According to LDA, YLaB6C6 in R3m (remark: doubtful: it includes the strain energy of another functional's geometry) has an E_mix (ref. LaB3C3 and YB3C3, both R3m) of 42.28 meV per atom.